Simulation summary

Formula & Symmetry & Case & Functional & Remark & CTL (-1/-2) referenced to the valence band edge, cell volume changed hydrostatically by -1.5% [eV] & CTL (-1/-2) referenced to the valence band edge, cell volume changed hydrostatically by +1.5% [eV] & Fermi level above E$_{V}$ at which the stable charge state changes between -1 and -2, with -2% biaxial strain in the (001) plane [eV] & Fermi level above E$_{V}$ at which the stable charge state changes between -1 and -2, with +2% biaxial strain in the (001) plane [eV] & Fermi level above E$_{V}$ at which the stable charge state changes between -1 and -2, for the lowest-energy defect orientation at -1% strain under uniaxial stress along [100] [eV] & Fermi level above E$_{V}$ at which the stable charge state changes between -1 and -2, for the lowest-energy defect orientation at +1% strain under uniaxial stress along [100] [eV] \\
\hline
4H-carborundum & #186 & B–Sc defect pair (BSi–ScSi), ground-state structure at each charge state q & HSE & the pair may not be bound; not checked against measurements & 1.520 & 1.462 & 1.483 & 1.315 & 1.433 & 1.438 \\